1. Zn4SSe2Te (#6): PET-MAD-S 1.6 (machine-learned potential) bulk elastic modulus 59 GPa
2. beta′-AlNi2Ti: DFT (r2SCAN) bulk elastic modulus 181 GPa
3. Cs2TeCl6 (#225): DFT (LDA) bulk elastic modulus 20 GPa
4. AlCuCo (#156): DFT (PBEsol) bulk elastic modulus 149 GPa
5. ordered NiIn0.5Al1.5 (#42): MACE-MPA-0 (machine-learned potential) bulk elastic modulus 96 GPa
6. zinc-blende CdTe (#216): DFT (PBEsol) bulk elastic modulus 41 GPa; vs observed: bulk modulus = 42.1 GPa
7. zinc-blende GaSb (#216), pressurized to 4 GPa: DFT (PBEsol) bulk elastic modulus 71 GPa; vs observed: GaSb (F-43m) at ambient pressure: bulk modulus = 56 GPa (polycrystal, 298 K)
8. TiLa3O6 (#189): SevenNet-l3i5 (machine-learned potential) bulk elastic modulus 85 GPa
9. Al3Ta (#139), with the lattice vectors of VAl3: MACE-MPA-0 (machine-learned potential) bulk elastic modulus 209 GPa
10. GaAlPN (#6): MACE-MPA-0 (machine-learned potential) bulk elastic modulus 102 GPa
11. B3 BeS: DFT (PBE) bulk elastic modulus 93 GPa; vs observed: bulk modulus = 105 GPa
12. Pd (Fm-3m): LAK bulk elastic modulus 130 GPa; vs observed: bulk modulus = 181 GPa (fcc)
13. cubic perovskite NbBaO3 (#221): vdW-DF-cx bulk elastic modulus 183 GPa
14. Fe4Co3Ni (Im-3m): PET-OMat-S (machine-learned potential) bulk elastic modulus 167 GPa
15. Sb2Se2Te (R-3m): rVV10 bulk elastic modulus 38 GPa
16. Ge5C3 (#215): GFN1-xTB (tight binding) bulk elastic modulus 121 GPa